Calculations on an interstitial gold atom in hexagonal GaN (charge 0, spin 1/2, about C1 symmetry, nucleus: Ga with 4 N at 1.93 to 1.96 Å, 3.46 Å from the atom with the most spin) with r2SCAN on HSE06 geometries yield an e²qQ/h for ⁶⁹Ga of 8.47 MHz and a net unpaired spin inside the atomic Voronoi polyhedron of 0.011 electrons.
Calculations on an oxygen divacancy in monoclinic Ga₂O₃ (charge +1, spin 1/2, on the O site with 3 Ga at a mean 1.91 Å and the O site with 3 Ga at a mean 1.87 Å, about C1 symmetry, nucleus: Ga with 5 O at 1.90 to 2.03 Å, 3.42 Å from the atom with the most spin) with DFT-HSE06 (remark: this charge is never the stable one) yield an e²qQ/h for ⁶⁹Ga of 26.4 MHz, an asymmetry parameter of the electric-field-gradient (EFG) tensor of 0.38, a net unpaired spin inside the atomic Voronoi polyhedron of 0.033 electrons, a Ns↑ − Ns↓ in the atom's PAW sphere of 0.003 electrons, a site-projected net spin of p character (PAW sphere) of 0.005 electrons and a d-orbital spin population in the atom's PAW sphere of 0.003 electrons.